Relaxed structures from a DFT study of the gas-phase protolysis Al(CH3CH(CH3)O)(CH3)(OH) + H2O → Al(CH3CH(CH3)O)(OH)2 + CH4

They can include metastable forms and fragments. Learned potentials proposed many of the starting structures.

A free molecule (1 Al, 3 C, 9 H and 3 O atoms, singlet), relaxed in ωB97X-D3(BJ):
16
pbc="F F F"
Al -1.246 0.486 1.239
C 0.34 -1.481 -0.985
H 0.535 -1.751 0.067
H 1.163 -1.879 -1.6
H -0.596 -1.965 -1.306
C 0.231 0.034 -1.13
H 0.046 0.276 -2.192
C 1.502 0.748 -0.68
H 1.386 1.838 -0.784
H 2.367 0.433 -1.284
H 1.717 0.515 0.377
O -0.892 0.522 -0.407
O -0.166 -0.221 2.341
H -0.358 -0.266 3.28
O -2.691 1.152 1.822
H -3.338 1.561 1.243

The reactants' complex (1 Al, 4 C, 13 H and 3 O atoms, singlet), relaxed in ωB97X-D3(BJ):
21
pbc="F F F"
Al 0.967 -0.606 0.377
C 1.462 -2.279 -0.507
H 1.894 -2.119 -1.511
H 0.574 -2.918 -0.649
H 2.188 -2.875 0.075
C -1.983 -0.094 -0.659
H -3.037 0.207 -0.775
H -1.714 -0.746 -1.504
H -1.901 -0.674 0.277
C -1.058 1.122 -0.607
H -1.184 1.694 -1.546
C -1.388 2.036 0.571
H -2.423 2.408 0.509
H -0.709 2.903 0.583
H -1.263 1.487 1.519
O 0.295 0.71 -0.544
O 0.451 -0.633 2.018
H 0.604 -1.392 2.582
O 2.662 0.469 0.288
H 3.338 0.101 -0.297
H 2.225 1.199 -0.2
